Computed values

SrLi₄As₂ (space group R-3m, no. 166) | BEEF-vdW | volume per atom 19.4 Å³ per atom
MoSnO2 (space group C2/m) | r2SCAN+rVV10 | volume per atom 14.4 Å³ per atom